{"compound": "Au4Ag5In", "space_group": "C2/m", "system": "(100) surface, 21.7 Å film", "method": "WC", "remark": "doubtful: the k-mesh, or the interpolation on it, may be too coarse", "work function φ [eV]": 4.4}
{"compound": "Cu5NiRu2(11-20) surface", "space_group": "No. 156", "system": "thickness t = 6.4 Å", "method": "PBEsol", "work function φ [eV]": 4.7}
{"compound": "N3Sc2Zr2(001) surface", "space_group": "No. 12", "system": "thickness t = 10.9 Å", "method": "HSE06", "work function φ [eV]": 3.5}
{"compound": "BaLa3(110) surface", "space_group": "No. 123", "system": "thickness t = 13.1 Å", "method": "HISS", "work function φ [eV]": 2.5}
{"compound": "Al2CaZn2(100) surface", "space_group": "No. 139", "system": "thickness t = 8.2 Å", "method": "r2SCAN", "remark": "doubtful", "work function φ [eV]": 4.0}
{"compound": "BPt2Yb(11-20) surface", "space_group": "No. 180", "system": "thickness t = 3.6 Å", "method": "PBEsol", "work function φ [eV]": 3.8}
{"compound": "VMo", "space_group": "P4/nmm", "system": "(100) surface, 12.2 Å film", "method": "LDA", "work function φ [eV]": 4.3}
{"compound": "AsHgSbSn3(010) surface", "space_group": "No. 11", "system": "thickness t = 4.1 Å", "method": "HSE06", "remark": "doubtful", "work function φ [eV]": 4.4}
{"compound": "RuTi2(010) surface", "space_group": "No. 63", "system": "thickness t = 6.6 Å", "method": "r2SCAN+D3(BJ)-ATM", "work function φ [eV]": 4.4}
{"compound": "MgAg3Ga3", "space_group": "R-3", "system": "(0001) surface, 10.4 Å film", "method": "r2SCAN+D3(BJ)", "work function φ [eV]": 4.4}
{"compound": "AgPdZr(110) surface", "space_group": "No. 107", "system": "thickness t = 12.3 Å", "method": "r2SCAN", "work function φ [eV]": 4.2}
{"compound": "YSI", "system": "Br substituting for S in a sheet, 1 in 12", "method": "r2SCAN", "remark": "doubtful", "work function φ [eV]": 3.8}
{"compound": "Cu2GaLa2(100) surface", "space_group": "No. 71", "system": "thickness t = 8.6 Å", "method": "r2SCAN", "work function φ [eV]": 3.1}
{"compound": "CTiV(110) surface", "space_group": "No. 122", "system": "thickness t = 9.7 Å", "method": "PBEsol", "work function φ [eV]": 3.2}
{"compound": "AsClSe", "space_group": "No. 156", "system": "2D sheet, 3 ML", "method": "mTASK", "remark": "doubtful", "work function φ [eV]": 3.3}
{"compound": "AsSe3Sn", "space_group": "No. 160", "system": "2D sheet, layer number N = 1", "method": "r2SCAN+D3(BJ)", "work function φ [eV]": 5.1}